Calculated properties

PBEsol on HSE06 geometries gives Nb on C's site in C [Fd-3m] (charge 0, spin 1/2, about D2d symmetry, nucleus: C with 4 C at 1.53 to 1.55 Å, 4.39 Å from the atom with the most spin, mean of 8 alike) a ¹³C Fermi contact term a of 3.35 MHz, a ¹³C anisotropic hyperfine parameter b (A∥ = a + 2b) of 0.24 MHz and an atomic spin population (Voronoi partitioning) of 0.001 electrons.
rev-vdW-DF2 gives the reaction Si2H6* → SiH3SiH2* + H* on Si-terminated NiSi2(111) precovered with 15.6 Si per nm² (1.15 nm² cell) (remark: this method missed its lab check on clean surfaces' barriers; it binds differently on the clean surface) a change in apparent activation energy relative to the clean surface, both measured from the gas phase of 0.20 eV.
r2SCAN+rVV10 gives an O vacancy near the interface of amorphous Al2O3 on monolayer MoS2 (2.1 Å into the amorphous Al2O3 from interface 1, total charge +1, reaction: H in the O vacancy → the vacancy + H on a nearby anion) (remark: one path at one site in one model; an end point may not be fully relaxed; may include a change elsewhere in the stack; not checked against measurements) an ETS − EFS of 1.34 eV.
r2SCAN predicts that a Ga atom (with a share of the trapped electrons; neighbours O at 1.84, 1.84 and 1.89 Å; nearest metal In at 2.74 Å; 1.67 Å from the defect) at an O vacancy with one H 3.6 Å away (charge -1; as H on metal; the missing O was bonded to 3 In; the metals nearest to the vacant site are Ga at 1.7 Å, In at 1.7 Å, In at 2.3 Å, In at 3.1 Å and In at 3.1 Å) in In-Ga-Zn oxide (amorphous, 3:1:1 metal atomic ratio) (remark: such values missed their lab check; a learned potential made the glass; it may ionize in a larger cell; metals trap two of the electrons, and in HSE06 such forms are almost never as stable as charge +1) has a ⁷¹Ga QCC (C_Q) of 10.2 MHz and a quadrupolar asymmetry parameter ηQ of 0.58.
rev-vdW-DF2//r2SCAN+rVV10 gives the reaction In(CH3)3(g) → In(CH3)2* + CH3* (dissociative adsorption; In(CH3)2 goes to the Sb atom and CH3 to the Al atom) at two bonded surface atoms (bare Al and bare Sb) on adsorbate-free AlSb(110) (surface cell area 1.61 nm²) (remark: not checked against measurements) an overall reaction energy, from the separated reactants to the product of -1.75 eV.
optB88-vdW//rev-vdW-DF2 predicts that the reaction Ru(acac)2(CO)2* + H* → Ru(acac)(CO)2* + Hacac* on Ru(10-15) precovered with 8.9 H per nm² (1.69 nm² cell, Hacac: acetylacetone (enol), acac: acetylacetonate) (remark: the same calculation in rev-vdW-DF2 missed its lab check on clean surfaces' barriers; the clean surface was searched harder than the layer; DFT didn't follow the whole path; it binds differently on the clean surface; the clean surface's cell may differ in width; the clean surface's value is doubtful) has a change in apparent activation energy relative to the clean surface, both measured from the gas phase of 1.56 eV.
rev-vdW-DF2 predicts that the band of the N-H stretch of weakly hydrogen-bonded NH bonded to two Si (2 modes per cell) at the reacting site before the step N-H* + B2H6 → N-B2H5* + H2 on β-Si3N4(0001) with 6.0 NH2 and 6.0 NH per nm² (1.5 nm² cell) (remark: such values missed their lab check in r2SCAN+rVV10) has an intensity-weighted average harmonic wavenumber of 3260 cm-1.
r2SCAN+rVV10//rev-vdW-DF2 gives the reaction Mo(CH2CHCH2)Cp(CO)2* → MoCp(CO)2* + CH2CHCH2* on Mo(321) (remark: the same calculation in rev-vdW-DF2 missed its lab check; DFT didn't follow the whole path) an apparent activation energy relative to the gas-phase reactant of -5.72 eV.
r2SCAN-D4/SMD//B3LYP-D4 gives the aqueous cleavage of the Ge-O bond of GeH(GeH3)2-OH (a cluster model of germanium) by acid hydrolysis with H3O⁺ (3 extra explicit H2O, [etchant] = 1 M, associative pathway) (remark: this method missed its lab check; rough, as its top isn't a saddle) a ΔG‡ at 25 °C (maximum rise in G from the reactants or any prior minimum) of 31.0 kJ/mol and a base-10 logarithm of the per-bond Eyring rate in s⁻¹ at 25 °C and an etchant concentration of 1 mol L⁻¹ of 7.4.
r2SCAN gives O_i near the a-Al₂O₃/a-InGaZnO₄ interface (d = 0.5 Å into a-InGaZnO₄ (interface 2), coordination 1 O + 1 Zn for charge +2 and 1 Al + 2 In + 1 Zn for charge -2) (remark: one site in one model; shallow levels aren't counted; includes a wider rearrangement of the stack; its depth differs with its charge) an energetically favored charge state with the Fermi level at the top of the valence band of amorphous InGaZnO₄ of 1 e and an equilibrium charge state at EF = EC in a-InGaZnO₄ of -2 e.
r2SCAN+rVV10 predicts that the reaction O-Fe(C5H5)* + HCOOH → O-Fe(O2CH)* + CpH (co-reactant's ligand exchange; following O-H* + FeCp2 → O-Fe(C5H5)* + CpH; the grafted Fe is bonded to one O and one OH of the surface) on α-cristobalite SiO2(101) with 4.9 single silanols per nm² (1.63 nm² cell) (remark: not checked against measurements) has an adsorption energy before reaction (negative if bound) of -0.92 eV, a ΔE_rxn from the separated reactants to the separated products of -0.18 eV, a pre-desorption reaction energy, from separated reactants to adsorbed products of -1.00 eV and an energy required to desorb the gaseous product of 0.81 eV.
LAK on r2SCAN geometries gives an O atom (bonded to 3 In and 1 Ga; 3.94 Å from the defect) at interstitial H (charge +1; as a hydroxyl; nearest metals Zn at 2.5 Å, In at 2.8 Å, In at 2.9 Å, In at 2.9 Å and In at 3.0 Å) in In-Ga-Zn oxide (amorphous, 10:1:1 metal atomic ratio) (remark: such values missed their lab check; a learned potential made the glass; the sign means little, as η is near 1) an oxygen-17 quadrupolar coupling C_Q of -2.09 MHz.
r2SCAN-D4/SMD//B3LYP-D4 predicts that the aqueous cleavage of the Si-Br bond of Si(SiH3)3-Br (a cluster model of silicon after a halogen's etch) by HO2⁻ (keeping its O-O bond) (3 additional explicit H₂O, etchant at 1 mol L⁻¹, alternative pathway (associative) rather than the lowest found) (remark: this method missed its lab check; rough, as a constrained structure stands in for a saddle) has a ΔG‡ at 25 °C (maximum rise in G from the reactants or any prior minimum) of 24.8 kJ/mol.
HSE06 + transition-state theory with a kT/h prefactor predicts that an O vacancy near the interface of amorphous HfO2 on amorphous SiO2 (2.0 Å into the amorphous HfO2 from interface 2, total charge +1, reaction: H in the O vacancy → the vacancy + H on a nearby anion) (remark: one path at one site in one model; not checked against measurements) has an order of magnitude, log10(k/s⁻¹), of the forward rate with zero-point vibrational energy correction at 125 °C of -27.7, an order of magnitude, log10(k/s⁻¹), of the forward rate with zero-point vibrational energy correction at 400 °C of -10.9, a base-10 logarithm of the reverse rate constant (s⁻¹) including zero-point energy at 125 °C of 4.5 and a base-10 logarithm of the reverse rate constant (s⁻¹) including zero-point energy at 400 °C of 8.1.
r2SCAN on r2SCAN+rVV10 geometries gives a free-standing (111) film of 2 cation layers cut from polar orthorhombic (Pca21) HfO2 (polar axis c, with 4 × (O replaced by 2 F) on each face per 45 Å² cell) (remark: not checked against measurements; it may have no barrier to the lower form; only metastable) a vacuum level of the positively polarized surface relative to the negatively polarized surface of -0.41 eV.
rev-vdW-DF2 gives cyclo[C(CHCH3)CHCHCHCH] adsorbed on Ru/Si-terminated CsCl-type RuSi(110) precovered with 12.3 Si per nm² (0.97 nm² surface supercell) (remark: this method missed its lab check on clean surfaces) a ΔE_ads (negative for stable adsorption) of -1.54 eV.
HSE06-D3(BJ)//r2SCAN+rVV10 gives the etch step Br2(g) → Br (held as an anion, near the surface but with no covalent bond to it) + Br (on a further Si and its neighbour Si), with the surface's Si-Si parted (the first reaction of Br2 near the Si-Si chain bond of (*Si)(*SiH)2SiBr) on Si(110) with a monolayer of H (one on each outermost Si atom) (1.25 nm² supercell) (remark: r2SCAN+rVV10 missed its lab check on barriers; a lower path may exist; another bond may react more easily) an energy barrier from the adsorbed reactants to the transition state of 0.90 eV, an ETS (relative to separated reactants) of 0.53 eV, an Ea (reverse) of 0.37 eV and an overall reaction barrier, taken as the greatest climb from any state to one after it of 0.90 eV.
HSE06 on r2SCAN geometries gives AlP (F-43m) with Zn on 6.25% of the Al sites (1.5×10²¹ cm⁻³) (periodic array of neutral dopants, at the undoped r2SCAN lattice, no spin-orbit coupling) (remark: this method missed its lab check) a computed doping-induced change in the separation of the host-like conduction and valence band edges of -0.075 eV.
RPBE on rescaled rev-vdW-DF2 geometries gives inward O diffusion at Rh(111) (O_ads → O_sub for the weakest-bound of 8 adatoms per cell (14.2 atoms nm⁻²), minimum-energy sites, subsurface site taken within the first 2.15 Å, coadsorbates staying on the surface) (remark: not checked against measurements; the saddle leads to a state with a displaced host atom) an overall activation barrier Ea (not ZPE-corrected) of 2.52 eV.
binary-encounter-Bethe (BEB) theory on G0W0 levels//ωB97X-D3(BJ) gives gaseous SiH2FCl (name: chlorofluorosilane) (remark: not checked against measurements) a total electron ionization cross section at 15 eV of 0.588 Å², a total electron ionization cross section at 20 eV of 2.23 Å², a total electron ionization cross section at 30 eV of 4.85 Å², a total electron ionization cross section at 50 eV of 7.08 Å², a total electron ionization cross section at 70 eV of 7.64 Å² and a total electron ionization cross section at 100 eV of 7.54 Å².
r2SCAN ΔSCF on r2SCAN+rVV10 geometries predicts that a Cl atom (bonded to Zr, and to Ga of the surface; one of 4 alike) of intact adsorbed ZrCl4 on pristine GaN(10-10) (adsorbed at an areal density of 1.01/nm²) (remark: its lab check passed, but had no case like this) has a Cl 2p3/2 core-level binding energy (CLBE, from the surface's pre-adsorption vacuum level, aligned to one measured peak) of 204.12 eV.
r2SCAN on HSE06 geometries gives aluminum-site hafnium adjacent to aluminum-site zirconium (Hf_Al–Zr_Al) in wurtzite AlN (q = -1, S = 1/2, approximate Cs symmetry) a total spin population on the Al atoms of 0.22 electrons, a total spin population on the Hf atoms of 0.18 electrons, a total spin population on the N atoms of 0.30 electrons and a total spin population on the Zr atoms of 0.30 electrons.
r2SCAN predicts that an O atom (bonded to 4 Zn; 3.77 Å from the defect) at interstitial H (charge -1; as a hydroxyl; nearest metals Zn at 2.4 Å, Ga at 2.4 Å, Zn at 2.5 Å, Zn at 2.7 Å and Zn at 2.7 Å) in amorphous Ga-Zn oxide (Ga:Zn = 1:5) (remark: such values missed their lab check; a learned potential made the glass; metals trap two of the electrons, and in HSE06 such forms are almost never as stable as charge +1; includes a lasting rearrangement of the glass) has an oxygen-17 quadrupolar coupling C_Q of 2.27 MHz and a quadrupolar asymmetry parameter ηQ of 0.30.
HSE06 predicts that aluminum-site gallium adjacent to aluminum-site hafnium (Ga_Al–Hf_Al) in corundum (Al₂O₃) (charge 0, spin 1/2, about C3 symmetry, nucleus: O with 4 Al at 1.86 to 1.99 Å, 4.95 Å from the atom with the most spin, mean of 3 alike) (remark: this charge is never the stable one) has an isotropic part of the ¹⁷O hyperfine tensor of -3.60 MHz, a ¹⁷O anisotropic hfi parameter (A∥ − a)/2 of -0.66 MHz, a ¹⁷O quadrupole coupling constant of 3.11 MHz, an electric field gradient asymmetry parameter of 0.41, an atomic spin population (Voronoi partitioning) of 0.004 electrons and an atomic p spin population ρp (PAW sphere) of 0.003 electrons.